(001) orthorhombic zirconium iridium silicide ZrIr$_2$Si surface in Cmcm, slab thickness = 13.8 Å / PET-MAD-S 1.6 (machine-learned potential) / γ$_{surf}$ 2.94 J m⁻²
triclinic ordered In$_{0.625}$Ga$_{0.375}$Se$_{0.5}$S$_{0.5}$ in P1 / r²SCAN+D3(BJ) / a-axis lattice constant 3.829 Å / lattice parameter b 6.654 Å / c-axis length 16.82 Å
rhombohedral ordered In$_{0.5}$Ga$_{0.5}$S$_{0.5}$Te$_{0.5}$ in R3m, two-dimensional crystal, 3-layer stack / r²SCAN+D3(BJ) (remark: doubtful) / E$_{vac}$ − E$_{VBM}$ 6.17 eV
orthorhombic CuAsSe$_2$ in Pnma, two-dimensional crystal, thickness 1 layer / TASK / calculated bandgap 0.19 eV
(001) orthorhombic Al-Sn compound AlSn$_4$ surface in Ccce, slab thickness = 13.2 Å / PBEsol / average distance from each atom to its closest neighbor 2.858 Å / film thickness (nucleus to nucleus) 11.79 Å / shortest interatomic distance d$_{min}$ 2.772 Å
hexagonal Zr-Ga-Bi compound Zr$_6$GaBi$_2$ in P$\bar{6}$2m / r²SCAN / DOS within ~0.2 eV of E$_F$ 0.350 states/eV per atom
(11$\bar{2}$0) trigonal Ca-Au-Ag-Zn compound CaAu$_2$AgZn$_2$ surface in P$\bar{3}$m1, slab thickness = 8.9 Å / r²SCAN+SOC / work function φ 3.99 eV
monoclinic ordered Ba$_{1.5}$Sr$_{0.5}$SnO$_4$ in Cm / MGGAC / CBM effective mass 0.41 mₑ
Hf9Ta2NbO3 in P-3m1 / PBEsol+DMFT / maximum long-time d-shell magnetic moment in the paramagnetic phase 0.135 μB / highest instantaneous on-site magnetic moment of the d electrons 1.749 μB / mass enhancement m*/m 1.018
Ca8PtIn2 in C2/m, (001) surface, 6.7 Å film / HSE06 / work function φ 3.06 eV
(010) orthorhombic Zr-Co-Al compound Zr$_2$Co$_2$Al surface in Immm, slab thickness = 13.0 Å / PBEsol / DOS within ~0.2 eV of E$_F$ 0.867 states/eV per atom
Sr2CoWO6(100) slab in I4/m, No. 87, 5.5 Å thick layer / PBEsol (remark: not the ground state) / γ$_{surf}$ 0.80 J m⁻²